Calculated properties

AgSnSbTe3 in P3m1, (11-20) surface | r2SCAN | surface energy 0.31 J/m²
SrCa3Cd2O6 in C2/m, (131) surface | r2SCAN | surface energy 0.71 J/m²
Cr2Te4O11(110) slab in P2_1, no. 4 | r2SCAN | surface energy 0.78 J/m²
LuScMg4Rh4 in Amm2, (031) surface | r2SCAN | surface energy 1.30 J/m²